Crystal & Case & Functional & Remark & Result \\
\hline
amorphous SiO$_{2}$ surface bearing 4.1 OH groups per nm² & reaction O-H* + Hf(NMe2)4 → O-Hf(NMe2)3* + HNMe2 (Hf(NMe2)4 = tetrakis(dimethylamido)hafnium) at a full inhibitor layer of butanoic acid (bound by nPrCOOH + OH* → C4H7O2* + H2O; 3.4 per nm²), 1.45 nm² supercell & ωB97M-V//r2SCAN+rVV10 & not checked against measurements; an unconfirmed saddle; one patch of a glass that a learned potential made; the slab has a lower form & ΔE$_{TS}$ (vs. separated reactants) 0.14 eV; activation barrier from the adsorbed state 1.11 eV \\
amorphous Al$_{2}$O$_{3}$ surface bearing 7.2 OH groups per nm² & reaction Mo(CO)6 → Mo(CO)5* + CO at a full inhibitor layer of iodoethane (bound by EtI + H* → C2H5* + HI; 4.5 per nm²), less one molecule per cell,, 1.11 nm² supercell & HSE06-D3(BJ)//r2SCAN+rVV10 & not checked against measurements; an unconfirmed saddle; one patch of a glass that a learned potential made; the slab has a lower form & ΔE$_{TS}$ (vs. separated reactants) 0.75 eV; activation barrier from the adsorbed state 1.37 eV \\
a-Si$_{3}$N$_{4}$ surface bearing 4.3 NH$_{2}$ groups and 4.3 NH groups per nm² & reaction [C4H11O3Si]* + Mo(CO)6 → [C4H11O3Si]Mo(CO)5* + CO at a full inhibitor layer of butyltrihydroxysilane (bound by Si(nBu)(OH)3 + NH2* → SiC4H11O3* + NH3; 3.4 per nm²), 1.16 nm² supercell & optB88-vdW//r2SCAN+rVV10 & not checked against measurements; from a constrained structure, not a true saddle; its edge-sharing tetrahedra may be unusually reactive; one patch of a glass that a learned potential made; the slab has a lower form & ΔE$_{TS}$ (vs. separated reactants) 1.04 eV; activation barrier from the adsorbed state 1.73 eV \\
bare W(110) slab & reaction HfCp2Me2 → Hf(C5H5)2Me* + Me* (HfCp2Me2 = bis(cyclopentadienyl)dimethylhafnium) at a full inhibitor layer of butylphosphonic acid (bound by BuPO3H2 → PC4H10O3* + ½ H2; 5.4 per nm²), 1.48 nm² supercell & optB88-vdW//r2SCAN+rVV10 & not checked against measurements; a surface atom is drawn up, over an unknown barrier; from a constrained structure, not a true saddle; its electronic state is in doubt; the inhibitors move aside, over an unknown barrier & ΔE$_{TS}$ (vs. separated reactants) 10.98 eV; activation barrier from the adsorbed state 11.75 eV; E$_{TS}$(inhibited) − E$_{TS}$(uninhibited), each at its best site 12.54 eV \\
bare Ru(0001) slab & reaction Ru(EtCp)(dmpd) → C14H19Ru* + H* (by C-H scission; Ru(EtCp)(dmpd) = (2,4-dimethylpentadienyl)(ethylcyclopentadienyl)ruthenium) at a full inhibitor layer of (dimethylamino)trimethylsilane (bound by SiMe3(NMe2) → SiC5H14N* + ½ H2; 1.9 per nm²), less one molecule per cell,, 1.57 nm² supercell & optB88-vdW//r2SCAN+rVV10 & not checked against measurements; an unconfirmed saddle & ΔE$_{TS}$ (vs. separated reactants) -1.14 eV; activation barrier from the adsorbed state 0.18 eV; E$_{TS}$(inhibited) − E$_{TS}$(uninhibited), each at its best site -0.10 eV \\
amorphous HfO$_{2}$ surface bearing 6.7 OH groups per nm² & reaction O-[C3H9Si]* + HfCpCl3 → O-Hf(C5H5)Cl2* + [C3H9Si]Cl (HfCpCl3 = trichloro(cyclopentadienyl)hafnium) at a full inhibitor layer of (dimethylamino)trimethylsilane (bound by SiMe3(NMe2) + H* → SiC3H9* + C2H7N; 2.5 per nm²), less one molecule per cell,, 1.19 nm² supercell & optB88-vdW//r2SCAN+rVV10 & not checked against measurements; one patch of a glass that a learned potential made & ΔE$_{TS}$ (vs. separated reactants) 0.82 eV; activation barrier from the adsorbed state 2.15 eV; ΔE, separated reactants → adsorbed products -0.59 eV; energy of the separated products relative to the separated reactants -0.21 eV \\
bare Cu(111) slab & reaction MoCl5 → MoCl4* + Cl* at a full inhibitor layer of acetic acid (bound by AcOH → C2H3O2* + ½ H2; 6.7 per nm²), 1.48 nm² supercell & optB88-vdW//r2SCAN+rVV10 & not checked against measurements; the inhibitors move aside, over an unknown barrier & ΔE$_{TS}$ (vs. separated reactants) 0.21 eV; E$_{TS}$(inhibited) − E$_{TS}$(uninhibited), each at its best site 2.65 eV; ΔE, separated reactants → adsorbed products -0.91 eV \\